AlS₄Y₅ (space group I4/m); r2SCAN; shear elastic modulus: 53 GPa; Young modulus: 130 GPa
O₄PtTe (space group C2/c); r2SCAN; shear elastic modulus: 19 GPa; Young modulus: 49 GPa